First-principles data

At the HSE06 level, Si on In's site in zinc-blende InAs in F-43m (charge +1) shows a separation between the silicon atom and each of its 4 nearest arsenic atoms of 2.42 Å and a harmonic silicon–arsenic stretch constant for the 4 closest arsenic atoms of 5.4 eV/Å².